Calculations on Pb2Bi2Se5 in P-3m1, no. 164 (orbitals: Bi Pb Se) with r²SCAN+rVV10 yield a share of Se p at the top of a free layer's filled states of 63 %, a share of Bi s at the bottom of a free layer's empty states of 0.00 %, a share of Bi p at the bottom of a free layer's empty states of 42 %, a share of Pb s at the bottom of a free layer's empty states of 0.00 %, a share of Pb p at the bottom of a free layer's empty states of 31 % and a share of Se s at the bottom of a free layer's empty states of 19 %.